Computed values

When MoO2Cl2 on unpassivated, bare Pt(111) (coverage 0.94 × 10¹⁴ cm⁻², molecular state) is calculated with rev-vdW-DF2 (remark: partly dissociated, with a bond stretched by over 18%), the shortest bond from adsorbate Mo to surface Pt is 2.50 Å.